- In4 Pt1 [I4/mmm]: r2SCAN number of electrons in occupied 5d states per Pt atom 9.0, centre of gravity of the occupied Pt 5d states with respect to the Fermi energy -3.56 eV, number of electrons in occupied 5s states per In atom 1.1, centre of gravity of the occupied In 5s states with respect to the Fermi energy -5.43 eV, number of electrons in occupied 5p states per In atom 1.9, centre of gravity of the occupied In 5p states with respect to the Fermi energy -3.16 eV